First-principles data

[r2SCAN+rVV10] MgCdZn2O4 (#160): calculated band gap = 0.9 eV
[HISS] Sc2SeS (#166): calculated band gap = 0.0 eV
[DFT-LDA] Ag2AlAsS4 (#1), (001) in-plane biaxial strain of +2.4%, no out-of-plane cell relaxation: calculated band gap = 1.2 eV
[HSE12s+SOC] LuCuSi (#194): calculated band gap = 0.0 eV
[DD-r2SCANH] BaZnTe2O7 (Ama2), at 7.5 GPa: calculated band gap = 4.5 eV
[HSE06 hybrid DFT] Na2HgSiTe4 (#121): calculated band gap = 1.1 eV
[HISS] In4Sn3Pb (#21): calculated band gap = 0.0 eV
[HSE06 hybrid DFT] Al6As5Sb (#21), external pressure of 3 GPa: calculated band gap = 1.8 eV
[r2SCAN+D4] LiLuS2 (#166): calculated band gap = 2.3 eV
[DSH] GeSiS4 (#82): calculated band gap = 4.3 eV
[GLLB-SC] Cd3In2GaP3Se3 (#8), external pressure of 1 GPa: calculated band gap = 1.4 eV
[GW (G0W0@PBEsol)] ZrSe2Br2 (C2/m): calculated band gap = 2.3 eV